Computed values

When orthorhombic titanium monosilicide (No. 65) is calculated with DFT-r2SCAN, the density of states within about 0.4 eV of the Fermi energy is 0.551 states/eV per atom.
We ran LDA (VWN) on TiFe2Ni3O8 (C2/m) (remark: doubtful) and found that its density of states within about 0.4 eV of the Fermi energy is 0.663 states/eV per atom, its spin polarization near E<sub>F</sub> is -68.49 % and its maximum spin magnetic moment on a single atom is 1.134 Bohr magnetons.
We ran DFT-r2SCAN on a neutral tin vacancy defect in A15 SnZr<sub>3</sub> (No. 223) (32-atom cell) and found that its density of states within about 0.4 eV of the Fermi energy is 1.227 states/eV per atom.
When trigonal NiRu<sub>2</sub> (No. 164) is calculated with DFT-PBE, the density of states within about 0.4 eV of the Fermi energy is 1.298 states/eV per atom.
When trigonal Sn<sub>2</sub>CuAu (No. 156) is calculated with DFT-PBE, the density of states within about 0.4 eV of the Fermi energy is 0.345 states/eV per atom.
When a substitutional zinc atom in tetragonal nickel (No. 139) (under +1.5% of biaxial strain in the (001) plane, 12.5% Zn) is calculated with DFT-PBE, the density of states within about 0.4 eV of the Fermi energy is 1.325 states/eV per atom, the spin polarization near E<sub>F</sub> is -48.68 %, the net μ<sub>spin</sub> per cell is 3.203 Bohr magnetons and the maximum spin magnetic moment on a single atom is 0.502 Bohr magnetons.
When cubic FeMn<sub>2</sub>Si (No. 225) is calculated with DFT-PBEsol (remark: not the ground state), the density of states within about 0.4 eV of the Fermi energy is 0.959 states/eV per atom, the spin polarization near E<sub>F</sub> is 11.82 % and the maximum spin magnetic moment on a single atom is 2.003 Bohr magnetons.
When a neutral hafnium vacancy defect (next to 2 Hf, 10 Si and 2 Ta) in orthorhombic TaHf<sub>3</sub>Si<sub>8</sub> (No. 21) (24-atom cell) is calculated with DFT (LDA), the density of states within about 0.4 eV of the Fermi energy is 0.348 states/eV per atom.
We ran DFT-PBEsol on tetragonal SiAl<sub>7</sub> (No. 123) and found that its density of states within about 0.4 eV of the Fermi energy is 0.412 states/eV per atom.
We ran DFT-PBEsol on a substitutional cobalt impurity at the osmium site in tetragonal Os<sub>2</sub>ThSi<sub>2</sub> (No. 139) (1 in 10) and found that its density of states within about 0.4 eV of the Fermi energy is 0.488 states/eV per atom.
We ran DFT-PBE on BaYCu2O5 (P4/mmm, #123) and found that its density of states within about 0.4 eV of the Fermi energy is 0.449 states/eV per atom.
When LaYB6C6 (R3m) is calculated with DFT (LDA), the density of states within about 0.4 eV of the Fermi energy is 0.201 states/eV per atom.